crystal & system & functional & shortest Cu–Mo interatomic distance [Å] & Bader charge qB of the Cu impurity [e] & expansion normal to the boundary relative to the clean boundary [Å] \\
\hline
Cu at the Σ5 (310)[001] symmetric tilt boundary in body-centred cubic Mo & substitutional solute on the Mo site, 1.27 atoms nm⁻² & r²SCAN & 2.54 & -0.47 & -0.04 \\